r2SCAN+rVV10//rev-vdW-DF2 gives the reaction N2* → 2 N* on Al-terminated θ-CuAl2(001) (remark: not checked against measurements; the surface itself rearranges) an energy change of the surface reaction, each species adsorbed on its own of -2.85 eV.

r2SCAN with HSE06 band edges predicts that Cl_i in α-aluminum oxide (R-3c) (remark: a lower state may be missing; the guest may have taken a host atom's site; a further charge may be stable) has a minimum stable charge state of -1 e.

LAK on r2SCAN geometries predicts that a Ga atom (neighbours O at 1.82, 1.82 and 1.97 Å; H at 1.54 Å; nearest metal Ga at 2.91 Å; 1.54 Å from the defect) at an O vacancy holding two H (charge 0; as two H on metals; the missing O was bonded to 1 In and 2 Ga; nearest metals Ga at 1.9 Å, Ga at 2.0 Å, In at 2.2 Å, In at 3.5 Å and Ga at 3.7 Å) in amorphous oxide of In and Ga in the atomic ratio 1:1 (remark: such values missed their lab check; a learned potential made the glass) has a NQCC C_Q for Ga-71 of 31.1 MHz and an asymmetry parameter η of the electric field gradient tensor of 0.19.

rev-vdW-DF2//r2SCAN+rVV10 gives C2H6 adsorbed on fluorinated monoclinic HfO2(-111), with 18.3 F per nm² (coverage 0.76 per nm², intact) (remark: not checked against measurements; the surface is metastable, as it has a lower form) an adsorption energy (negative if bound) of -0.19 eV.

HISS gives N on O's site in amorphous In-Ga oxide (In:Ga = 2:1) (at an O site originally bonded to Ga at 1.90 Å, In at 2.14 Å, In at 2.20 Å, In at 2.43 Å, Fermi level at the conduction band minimum, against ½N2 and ½O2) (remark: a learned potential made the glass; not checked against measurements, and a related check on crystals missed; one site in one model) an E_form, charge state +1 of 6.15 eV and an E_form, charge state -1 of 4.04 eV.

optB88-vdW//r2SCAN+rVV10 predicts that the reaction O-H* + HfCp(NMe2)3 → O-Hf(C5H5)(NMe2)2* + HNMe2 (HfCp(NMe2)3 = (cyclopentadienyl)tris(dimethylamido)hafnium) at a full inhibitor layer of bis(dimethylamino)dimethylsilane (bound by SiMe2(NMe2)2 + H* → SiC4H12N* + C2H7N; 2.1 per nm²), less one molecule per cell, on amorphous SiO2 with 4.1 OH per 100 Å² of surface (in-plane cell area 1.45 nm²) (remark: not checked against measurements; one patch of a glass that a learned potential made; the reference layer relaxed to a lower form; the slab has a lower form) has an apparent barrier (transition state vs. separated reactants) of -1.03 eV, an activation barrier from the adsorbed state of 0.14 eV, a transition-state destabilization by the inhibitor (positive if raised), inhibited minus uninhibited surface at their respective best sites of 0.87 eV, an E(adsorbed products) − E(separated reactants) of -2.15 eV and an overall energy change of reaction from isolated reactants to isolated products of -1.60 eV.

DFT (r2SCAN) predicts that C_P in ZB indium phosphide (charge -1, Td symmetry, local vibrational mode: the only one, 3-fold degenerate) has a harm. freq. of 526 cm^-1, a vibrational wavenumber in the harmonic approximation using a cell with 64 sites and a single k point of 526 cm^-1 and a harmonic LVM frequency (defect carbon as ¹³C instead of ¹²C) of 506 cm^-1.

CCSD(T)//ωB97X-D3(BJ) gives the gas-phase dissociative electron attachment e⁻ + CoH(CO)2 → Co(CO)2⁻ + H (remark: not checked against measurements; a ground state's spin is unsure) a thermodynamic threshold (T = 0 K) of 1.36 eV.

ωB97M-V//ωB97X-D3(BJ) gives gaseous SiCl3(CHCH2CH3) a ground-state multiplicity of 2.

r2SCAN + defect scattering theory predicts that Rh on Si's site in TiSi2 (Fddd) (with a the shortest axis and c the longest) (remark: not checked against measurements) has an average residual resistivity per at.% over crystal directions, dilute limit of 37.6 μΩ cm per at.%, a residual resistivity increase per at.% of defects along [100], dilute limit of 33.2 μΩ cm per at.%, a residual resistivity increase per at.% of defects along [010], dilute limit of 36.4 μΩ cm per at.% and a Δρ0,c per at.% in the dilute limit of 43.3 μΩ cm per at.%.

HSE06 on r2SCAN+rVV10 geometries predicts that orthorhombic Pca2_1 HfO2:Ce with Ce on 6.25% of cation sites and the dopants put into adjacent cation planes in turn, the planes normal to the polar phase's c axis (mechanically free Hf30Ce2O64 cell, single-domain switching by way of Pbcm, oxygen traversing the cation layers) (remark: not checked against measurements) has a ferroelectric switching barrier of 193.5 meV per formula unit.

hybrid DFT (HSE06) gives an O vacancy near the interface of SiO2 on 4H-SiC(11-20) (4.0 Å into the amorphous SiO2 from interface 2, at a site bonded to 2 Si, Fermi level at the VBM of 4H-SiC, against O2 molecules) (remark: one site in one model; not checked against measurements) an E_form(q = 0) of 5.67 eV.

r2SCAN+rVV10 predicts that Ti-doped tetragonal HfO2 (P42/nmc) with 9.38% of the cation sites substituted (cell and ions relaxed to zero stress, single Hf29Ti3O64 SQS cell) (remark: the tetragonal cell is distorted, and is tetragonal only on average) has an effective number of nearest neighbors of Ti of 4.4, a mean bond length around Ti of 1.884 Å, an effective number of nearest neighbors of Hf of 6.5, a mean bond length around Hf of 2.126 Å, an effective number of nearest neighbors of O of 3.1 and a mean bond length around O of 2.097 Å.

ωB97M-V/SMD//B3LYP-D4 predicts that the second intermediate of Si-O bond breaking in the aqueous etching of SiO2 by H3PO4 (modeled with the SiF3-OSi(OH)F2 cluster) (3 further explicit waters, etchant at 1 mol/L, associative path; at this point: adduct) has a Wiberg bond order between the central Si and the leaving O of 0.55, a partial charge on the central Si from IAO population analysis of 1.96 e and a partial charge on the leaving oxygen from intrinsic atomic orbital analysis of -1.03 e.

r2SCAN+rVV10 gives polar orthorhombic ZrO2 (space group 29) with a cation-site Ce fraction of 6.25% (film orientation (111), +1% biaxial strain, Zr30Ce2O64 simulation cell, one quasi-random structure) a mean Z* of Ce of 5.52 e, a mean Z* of Zr of 5.40 e and a mean Z* of O of -2.71 e.

DFT (r2SCAN) gives K on Ge's site in diamond-cubic Ge (Fd-3m) a Q_Bader(K), q = -1 of 0.68 e, a Q_Bader(K), q = -2 of 0.68 e and a Q_Bader(K), q = -3 of 0.67 e.